{"compound": "Tb3Co6Ge2", "space_group": "Im-3m", "method": "PBE", "volume [Å³ per atom]": 15.6}